We ran MACE-MPA-0 (machine-learned potential) on In3Ga3PSb5 (Cm) and found that its G_VRH is 22.50 GPa, its Hill Young's modulus E_H is 58.27 GPa, its ν_H is 0.295 and its empirically estimated Vickers hardness is 3.398 GPa. We ran MACE-MPA-0 (machine-learned potential) on HfSc2MnRu2 (I4/mmm) and found that its G_VRH is 61.44 GPa, its Hill Young's modulus E_H is 152.2 GPa, its maximum phonon frequency at Γ (simulation cell) is 265.9 cm⁻¹, its mixing energy relative to Sc₃MnRu₂ and Hf₃MnRu₂ in the P4/mmm structure is 5.596 meV per atom, its ν_H is 0.239 and its polycrystalline longitudinal sound velocity is 4.556 km s⁻¹. When ordered PbCdSn₂Te₁.₅S₂.₅ (Cm) is calculated with PET-OMat-S (machine-learned potential), the G_VRH is 12.10 GPa, the Hill Young's modulus E_H is 32.09 GPa, the maximum phonon frequency at Γ (simulation cell) is 221.2 cm⁻¹, the mixing energy relative to PbCdSn₂Te₄ and PbCdSn₂S₄ in the Imma structure is 0.035 meV per atom, the ν_H is 0.326 and the polycrystalline longitudinal sound velocity is 2.803 km s⁻¹. When Y₆Rh₅Cu (Cmmm) is calculated with PET-OMAD-S (machine-learned potential), the G_VRH is 32.55 GPa, the Hill Young's modulus E_H is 88.40 GPa, the ν_H is 0.358, the polycrystalline longitudinal sound velocity is 4.311 km s⁻¹, the shear sound speed (polycrystalline) is 2.029 km s⁻¹ and the Debye characteristic temperature from elastic data is 252.8 K. We ran DFT-PBEsol on BaCaCuN (Cmcm) and found that its G_VRH is 25.34 GPa, its Hill Young's modulus E_H is 63.69 GPa, its maximum phonon frequency at Γ (simulation cell) is 398.9 cm⁻¹, its ν_H is 0.257, its polycrystalline longitudinal sound velocity is 4.050 km s⁻¹ and its shear sound speed (polycrystalline) is 2.316 km s⁻¹. We ran PET-OMat-S (machine-learned potential) on Ni₁₀Au₂In₃Co (Pmmm) and found that its G_VRH is 59.54 GPa, its Hill Young's modulus E_H is 158.3 GPa, its maximum phonon frequency at Γ (simulation cell) is 267.4 cm⁻¹, its mixing energy relative to Ni₅AuIn₂ and Ni₅AuCo₂ in the I4/mmm structure is 23.41 meV per atom, its ν_H is 0.330 and its polycrystalline longitudinal sound velocity is 4.679 km s⁻¹. When LaNiCu2 (P63/mmc) is calculated with PET-OMat-S (machine-learned potential), the G_VRH is 21.99 GPa, the Hill Young's modulus E_H is 60.63 GPa, the c11 is 131.1 GPa, the c12 is 88.08 GPa, the c13 is 49.78 GPa and the c33 is 120.5 GPa. When AgZnVO₄ (I-4) is calculated with PET-OMat-S (machine-learned potential), the G_VRH is 15.74 GPa, the Hill Young's modulus E_H is 43.15 GPa, the c11 is 71.79 GPa, the c12 is 41.13 GPa, the c13 is 50.93 GPa and the c33 is 73.13 GPa. We ran SevenNet-0 (machine-learned potential) on Y₅Ir₄Ni (P4/mmm) and found that its G_VRH is 27.41 GPa, its Hill Young's modulus E_H is 76.10 GPa, its c11 is 146.0 GPa, its c12 is 99.50 GPa, its c13 is 97.41 GPa and its c33 is 140.1 GPa. We ran PET-MAD-S 1.6 (machine-learned potential) on Cs₂PbF₂Cl₂ (I4/mmm) and found that its G_VRH is 11.93 GPa, its Hill Young's modulus E_H is 30.79 GPa, its c11 is 58.33 GPa, its c12 is 18.83 GPa, its c13 is 8.32 GPa and its c33 is 39.82 GPa. When ordered PbS₀.₅Se₀.₅ (Cmmm) is calculated with PET-OMat-S (machine-learned potential), the G_VRH is 24.38 GPa, the Hill Young's modulus E_H is 62.60 GPa and the ν_H is 0.284. We ran PET-OMat-S (machine-learned potential) on Ba₂InTe₄ (P2₁/m) and found that its G_VRH is 12.72 GPa, its Hill Young's modulus E_H is 32.22 GPa, its ν_H is 0.266, its polycrystalline longitudinal sound velocity is 2.719 km s⁻¹, its shear sound speed (polycrystalline) is 1.534 km s⁻¹ and its Debye characteristic temperature from elastic data is 149.2 K. When ordered Hg₀.₄Zn₀.₆Te (I-4m2) is calculated with DFT-PBEsol, the G_VRH is 19.02 GPa, the Hill Young's modulus E_H is 50.23 GPa, the c11 is 76.37 GPa, the c12 is 24.25 GPa and the c13 is 38.87 GPa. We ran Stillinger-Weber (force field) on ordered Hg₀.₂Zn₀.₇Cd₀.₁S₀.₄Se₀.₆ (Cm) and found that its G_VRH is 29.52 GPa, its Hill Young's modulus E_H is 78.15 GPa, its maximum phonon frequency at Γ (simulation cell) is 447.2 cm⁻¹, its mixing energy relative to HgZn₄S₂Se₃ and HgCd₄S₂Se₃ in the R3m structure is 1.981 meV per atom, its ν_H is 0.324 and its polycrystalline longitudinal sound velocity is 4.467 km s⁻¹. We ran DFT-PBEsol on RbF₂ (I4/mmm) and found that its G_VRH is 11.69 GPa, its Hill Young's modulus E_H is 29.81 GPa, its c11 is 36.71 GPa, its c12 is 17.76 GPa, its c13 is 9.77 GPa and its c33 is 50.50 GPa. When Ti₂Cr₂AlC₃ (P6₃/mmc) is calculated with SevenNet-l3i5 (machine-learned potential), the G_VRH is 89.37 GPa, the Hill Young's modulus E_H is 231.5 GPa, the c11 is 346.3 GPa, the c12 is 127.5 GPa, the c13 is 119.6 GPa and the c33 is 280.6 GPa.